Pd$_{2}$Ca$_{2}$Si (Fdd2) | r²SCAN | calcium 3d density of states at the Fermi energy per eV per calcium atom: 0.18 | palladium 4d density of states at the Fermi energy per eV per palladium atom: 0.099 | silicon 3p density of states at the Fermi energy per eV per silicon atom: 0.28
HfRuGa2 (P21/m) | r²SCAN | hafnium 5d density of states at the Fermi energy per eV per hafnium atom: 0.57 | ruthenium 4d density of states at the Fermi energy per eV per ruthenium atom: 0.80 | gallium 4s density of states at the Fermi energy per eV per gallium atom: 0.025 | gallium 4p density of states at the Fermi energy per eV per gallium atom: 0.20
Ru$_{2}$ScSi (P4/mmm) | r²SCAN | scandium 3d density of states at the Fermi energy per eV per scandium atom: 0.22 | ruthenium 4d density of states at the Fermi energy per eV per ruthenium atom: 0.57 | silicon 3p density of states at the Fermi energy per eV per silicon atom: 0.16
ZnCuTe$_{2}$ (R3m) | r2SCAN+rVV10 | copper 3d density of states at the Fermi energy per eV per copper atom: 0.40 | zinc 3d density of states at the Fermi energy per eV per zinc atom: 0.018 | tellurium 5s density of states at the Fermi energy per eV per tellurium atom: 0.009 | tellurium 5p density of states at the Fermi energy per eV per tellurium atom: 0.63
In$_{3}$Cu (P2$_{1}$/m) | r²SCAN | copper 3d density of states at the Fermi energy per eV per copper atom: 0.092 | indium 5s density of states at the Fermi energy per eV per indium atom: 0.15 | indium 5p density of states at the Fermi energy per eV per indium atom: 0.30
Sc$_{6}$Si$_{2}$Bi (Immm) | r²SCAN | scandium 3d density of states at the Fermi energy per eV per scandium atom: 0.85 | silicon 3p density of states at the Fermi energy per eV per silicon atom: 0.11 | bismuth 6s density of states at the Fermi energy per eV per bismuth atom: 0.007 | bismuth 6p density of states at the Fermi energy per eV per bismuth atom: 0.079
Co$_{3}$ZrB$_{2}$ (R$\bar{3}$m) | r²SCAN | zirconium 4d density of states at the Fermi energy per eV per zirconium atom: 0.40 | cobalt 3d density of states at the Fermi energy per eV per cobalt atom: 0.48 | boron 2p density of states at the Fermi energy per eV per boron atom: 0.13
CuTl$_{3}$Te$_{2}$Se$_{6}$ (C2/m) | r2SCAN+rVV10 | thallium 6s density of states at the Fermi energy per eV per thallium atom: 0.017 | thallium 6p density of states at the Fermi energy per eV per thallium atom: 0.012 | copper 3d density of states at the Fermi energy per eV per copper atom: 0.15 | tellurium 5s density of states at the Fermi energy per eV per tellurium atom: 0.001 | tellurium 5p density of states at the Fermi energy per eV per tellurium atom: 0.031 | selenium 4p density of states at the Fermi energy per eV per selenium atom: 0.054